Within r2SCAN+U, cubic LaMn$_3$Rh$_4$O$_{12}$ [Im-3] is found to have a conduction-band density-of-states effective mass of 3.7 mₑ, an effective density of states in the conduction band at 300 K of 1.8e+20 per cm³, an energy of the next same-spin conduction band above the lowest conduction band of 0.02 eV, a hole mass of 3.0 mₑ, a density-of-states mass m$_d$* for holes of 14 mₑ and a N$_v$ at 300 K of 1.3e+21 per cm³.